Computed values

crystal, system, method, remark, result
"InGaZnO4 (amorphous, quench rate = 3 K/ps)", "H atom (neighbours Zn at 1.74 Å (which has 4 O), In at 2.45 Å (5 O); nearest O at 2.28 and 2.50 Å) with the most spin in its sphere at interstitial H (charge 0; as H on metal; nearest metals Zn at 1.7 Å, In at 2.4 Å, Ga at 2.5 Å, Ga at 2.6 Å and In at 3.0 Å)", r2SCAN meta-GGA, a learned potential made the glass; this form is never the stable one in HSE06, Ns↑ − Ns↓ in the atom's PAW sphere 0.249 electrons
amorphous InGaZnO_x (In/Ga/Zn molar ratio 5/1/6), "Zn atom (neighbours O at 1.93, 1.98, 2.01, 2.22 and 2.37 Å; nearest metal Zn at 3.03 Å; 3.54 Å from the defect) at interstitial H (charge 0; as H on metal; nearest metals Zn at 1.6 Å, Zn at 1.8 Å, Zn at 2.4 Å, Zn at 3.2 Å and Zn at 3.3 Å)", LAK on r2SCAN geometries, a learned potential made the glass; the structure isn't a minimum in HSE06; this form is never the stable one in HSE06, Ns↑ − Ns↓ in the atom's PAW sphere -0.003 electrons; p-orbital spin population in the atom's PAW sphere -0.001 electrons; d-projected spin population within the atomic PAW sphere 0.010 electrons
amorphous indium gallium oxide with an atomic In:Ga ratio of 1:5, "Ga atom (neighbours O at 1.83, 1.84 and 1.89 Å; nearest metal Ga at 2.82 Å; 3.1 Å from the defect) with the most spin in its sphere at an O vacancy holding one H (charge 0; as H on metal; the missing O was bonded to 3 Ga; nearest metals Ga at 1.8 Å, Ga at 2.0 Å, Ga at 2.7 Å, Ga at 3.1 Å and Ga at 3.4 Å)", r2SCAN meta-GGA, a learned potential made the glass; this form is never the stable one in HSE06, Ns↑ − Ns↓ in the atom's PAW sphere 0.141 electrons; p-orbital spin population in the atom's PAW sphere 0.113 electrons; d-projected spin population within the atomic PAW sphere 0.006 electrons
amorphous InGaZnO_x (In/Ga/Zn molar ratio 1/2/1), "O atom (neighbours In at 2.07 Å (which has 5 O), In at 2.09 Å (5 O), In at 2.24 Å (5 O); 3.09 Å from the defect) at an O vacancy holding two H (charge +1; as H2; the missing O was bonded to 2 In, 1 Ga and 1 Zn; nearest metals Zn at 2.3 Å, In at 2.3 Å, In at 2.5 Å, Ga at 2.5 Å and In at 3.3 Å)", LAK on r2SCAN geometries, a learned potential made the glass; this form is never the stable one in HSE06, Ns↑ − Ns↓ in the atom's PAW sphere 0.002 electrons; p-orbital spin population in the atom's PAW sphere 0.041 electrons
Ga2O3 in the amorphous phase, "Ga atom (neighbours O at 1.84, 1.85, 1.86 and 1.87 Å; nearest metal Ga at 2.93 Å; 2.75 Å from the defect) at interstitial H (charge 0; as H on metal; nearest metals Ga at 1.8 Å, Ga at 2.3 Å, Ga at 2.7 Å, Ga at 3.0 Å and Ga at 3.0 Å)", HSE06 on r2SCAN geometries, a learned potential made the glass; this form is never the stable one in HSE06, Ns↑ − Ns↓ in the atom's PAW sphere -0.003 electrons; p-orbital spin population in the atom's PAW sphere -0.004 electrons; d-projected spin population within the atomic PAW sphere 0.002 electrons
amorphous InGaZnO_x (In/Ga/Zn molar ratio 1/3/2), "O atom (neighbours Ga at 1.90 Å (which has 4 O), Zn at 2.07 Å (3 O), In at 2.08 Å (6 O), In at 2.42 Å (5 O); 3.24 Å from the defect) at an O vacancy (charge +1; the missing O was bonded to 2 In, 1 Ga and 1 Zn; nearest metals In at 2.1 Å, Zn at 2.2 Å, In at 2.4 Å, Ga at 3.0 Å and Zn at 3.1 Å)", LAK on r2SCAN geometries, a learned potential made the glass; this form is never the stable one in HSE06, Ns↑ − Ns↓ in the atom's PAW sphere 0.009 electrons; p-orbital spin population in the atom's PAW sphere 0.048 electrons
amorphous In-Zn oxide (In:Zn = 1:3), "In atom (neighbours O at 2.11, 2.15, 2.16, 2.16 and 2.26 Å; nearest metal Zn at 3.06 Å; 4.22 Å from the defect) at interstitial H (charge 0; as H on metal; nearest metals Zn at 1.8 Å, Zn at 1.8 Å, Zn at 2.4 Å, Zn at 3.0 Å and Zn at 3.1 Å)", LAK on r2SCAN geometries, a learned potential made the glass; the structure isn't a minimum in HSE06; this form is never the stable one in HSE06, Ns↑ − Ns↓ in the atom's PAW sphere -0.002 electrons; p-orbital spin population in the atom's PAW sphere 0.000 electrons; d-projected spin population within the atomic PAW sphere 0.001 electrons
amorphous indium zinc oxide with an atomic In:Zn ratio of 1:2, "O atom (neighbours Zn at 2.05 Å (which has 4 O), In at 2.12 Å (5 O), In at 2.12 Å (6 O), Zn at 2.16 Å (5 O); 2.39 Å from the defect) at an O vacancy holding two H (charge +1; as two H on metals; the missing O was bonded to 2 In and 2 Zn; nearest metals Zn at 1.9 Å, In at 2.1 Å, In at 2.3 Å, Zn at 3.0 Å and Zn at 3.4 Å)", r2SCAN meta-GGA, a learned potential made the glass; this form is never the stable one in HSE06, Ns↑ − Ns↓ in the atom's PAW sphere 0.004 electrons; p-orbital spin population in the atom's PAW sphere 0.086 electrons